Ba3ScNb2O9 (barium scandium niobium oxide) (#164), La substitutional on Ba (LaBa) (site 2 of 2), site fraction 1/6 by HSE06 => substitution energy E_sub 0.34 eV
intermetallic Nb2Al3 (#43) by GAM => average DOS within approximately ±0.4 eV of the Fermi level 0.547 states/eV per atom
CrSeI (#11), S substitutional on Se (SSe), site fraction 1/8 by LAK => net magnetic moment of the simulation cell (spin only) 24 μ_B, largest atomic spin magnetic moment 3.218 μ_B
orthorhombic-II HfO2, Cu substitutional on Hf (CuHf), 25% Cu-doped by CAM-B3LYP (remark: doubtful: the moment doesn't fit the electron count, so bands are partly filled on this k-mesh) => computed largest gap near E_F 3.520 eV, computed energy of the lowest unoccupied state relative to the highest occupied state 0.000 eV, net magnetic moment of the simulation cell (spin only) 1.25 μ_B, largest atomic spin magnetic moment 0.794 μ_B [lab value: undoped HfO2 (phase not stated): band gap = 5.5 eV (approximate)]